Computed values

[HSE06 hybrid DFT] HfZrNi2Cu2Al2 [P3m1], 1 + 1 superlattice: E_form = -0.51 eV atom⁻¹
[PET-OMat-S (machine-learned potential)] Sr2Pd2Ga [Fdd2, #43]: volume = 24.9 Å3/atom
[rev-vdW-DF2] NbSeS [C2/m, #12]: electronic DOS in a window of about ±0.4 eV centered on the Fermi energy = 0.542 states/eV per atom
[r2SCAN meta-GGA] TaNbAu6Zn4 [P4/mmm, #123], periodic 2/2 multilayer: volume = 16.3 Å3/atom